I4/mmm MoSi2(101) on C2/c Ba2ZnO3(001) by r2SCAN+rVV10 (remark: this method failed a lab check: work of separation) -> work of separation 1.41 J/m²
Hf5Si3 contact to GaAs(001) by r2SCAN with HSE06 band edges (remark: this method failed its lab check) -> electron barrier 0.63 eV, hole barrier 0.60 eV
F-43m CdTe(100)/Pa-3 MgSe2(100) heterostructure by r2SCAN+rVV10 with HSE06 band edges -> valence offset (film less substrate) 0.37 eV, conduction offset (film less substrate) -1.01 eV
R-3m PdCoO2(01-15)/P-6m2 WC(10-10) by r2SCAN+rVV10 -> work of separation 3.46 J/m², shortest distance across 1.45 Å, contact potential -1.10 eV